Q: What does DFT-PBEsol give for TiSnTeSSe₂ (space group P1)?
A: The highest Gamma-point phonon wavenumber of the calculated cell is 414.4 1/cm and the energy relative to the composition-weighted average of TiSnS₂Se₂ and TiSnTe₂Se₂ in their C2 forms is -0.353 meV/atom.

Q: What does DFT-r2SCAN give for RbMgAsBr₃Cl₃ (space group P1)?
A: The highest Gamma-point phonon wavenumber of the calculated cell is 304.8 1/cm and the energy relative to the composition-weighted average of RbMgAsCl₆ and RbMgAsBr₆ in their P312 forms is -1.192 meV/atom.